Simulation summary

| Crystal | System | Functional | Breaking Hf–F bond length [angstrom] | Mayer bond order (MBO) of the Hf–F bond being broken | Breaking H–P bond length [angstrom] | Mayer bond order (MBO) of the H–P bond being broken | Bond-forming Hf···P distance [angstrom] | Mayer bond order of the incipient Hf···P bond |
|---|---|---|---|---|---|---|---|---|
| transition state for the gas-phase protolysis reaction HfF4 + PH3 → Hf(PH2)F3 + HF | on the singlet potential energy surface | ωB97X-D3(BJ) | 2.21 | 0.40 | 1.82 | 0.35 | 2.74 | 0.69 |